First-principles data

We ran GGA-PBEsol on MnFe2Pb3 in Cmmm and found that its density is 11.01 g/cm³, its mean distance to the nearest neighbour is 2.682 Å, its lattice constant a is 4.219 Å, its lattice constant b is 16.35 Å, its lattice constant c is 3.445 Å and its mean distance from the Pb site to its 12 nearest neighbours is 3.115 Å.
We ran PET-OMat-S (machine-learned potential) on SrLaZn2Si2 in C2/m and found that its transverse speed of sound in a polycrystal is 3.065 km/s and its elastic Debye temperature is 352.7 K.